* delafossite LuAgO2: HSE06 net magnetization 0.0 μB per atom
* Rh2Cu3 (R-3m, rhombohedral): r2SCAN+rVV10 net magnetization 0.0 μB per atom